| Compound | Case | Theory | Remark | Smallest bond length between Si of the adsorbate and Co of the surface [Å] | Smallest bond length between H of the adsorbate and Co of the surface [Å] | Smallest bond length between Cl of the adsorbate and Co of the surface [Å] | Longest Si-H bond length in the adsorbate [Å] | Internal Si-Cl bond length of the adsorbate [Å] |
|---|---|---|---|---|---|---|---|---|
| SiH3Cl adsorbed on the Cp-precovered, Co/Si-terminated CoSi(100) surface (1.9 Cp/nm²) | 1.56 nm² surface supercell | rev-vdW-DF2 | it may split as it lands | 2.22 | 1.54 | 2.37 | 1.84 | 2.31 |